With r2SCAN+rVV10//rev-vdW-DF2, we obtain for the reaction Rh(C2H4)2(acac)* + O* → Rh(CH3C(O)CHC(CH2)O)(C2H4)2* + OH* on Rh(211) precovered with 7.9 O per nm² (1.78 nm² cell, acac: acetylacetonate) (remark: the same calculation in rev-vdW-DF2 missed its lab check on clean surfaces' barriers; the surface itself rearranges; the layer rearranges into a higher form than its reference, and a lower one may exist; the barrier may be too high, as the path starts above the reactants' lowest state; the slab's lower magnetic state isn't used) an E_TS − E_IS, with the reactants adsorbed separately as the initial state of 1.04 eV.